{"formula": "chalcopyrite silver aluminium telluride", "case": "+1.5% biaxial strain in the (100) plane", "xc": "HSE06", "calculated band gap [eV]": 2.03, "measured": "unstrained AgAlTe2 (I-42d): band gap 2.27 eV"}